At the r2SCAN-D4//ωB97X-D3(BJ) level, the entrance complex for the Ta(CH2)(CH3)2Cl2 + H2 abstraction channel of the gas-phase H + Ta(CH3)3Cl2 reaction (multiplicity = 2) (remark: not checked against measurements) shows an enthalpy at 298 K relative to the separated reactants of -2.1 kJ/mol. According to r2SCAN-D4/SMD//B3LYP-D4 with 12 explicit outer waters, the reaction [Pt(OH)4(H2O)2] + C3H4N2 ⇌ [Pt(C3H4N2)(OH)4(H2O)] + H2O in aqueous solution (ligand, in any protonation state: imidazole) (remark: not checked against measurements, and ωB97M-V/SMD's mean absolute error on binding constants is 2.5 log units) has a log10 of the equilibrium constant at 25 °C of 9.6. At the optB88-vdW//rev-vdW-DF2 level, the reaction SiH3CH3* → SiH2CH3* + H* on Ni-terminated δ-Ni2Si(100) (axes b < a < c) precovered with 5.7 Cl per nm² (1.05 nm² cell) (remark: not checked against measurements; the layer rearranges into a higher form than its reference, and a lower one may exist) shows a reaction energy (each species adsorbed separately) of -0.12 eV. At the B3LYP-D4/C-PCM level, the second intermediate in the aqueous cleavage of the Si-O bond of Si(OH)3-OPO(OH)2 (a cluster model of phosphosilicate glass) by H2F3⁻ (3 further explicit waters, etchant at 1 mol/L, associative path; at this point: adduct) shows a Si-O distance (bond to the leaving group) of 1.807 Å, a Si-F distance (new bond) of 1.713 Å and an angle between the new bond and the bond to the leaving group of 175 degrees.